First-principles data

When Hg2TeS (P-4m2, no. 115) is calculated with PBE (remark: doubtful: it includes the strain energy of another functional's geometry), the alloy formation enthalpy from the F-43m parent compounds HgTe and HgS is 30.68 meV atom⁻¹.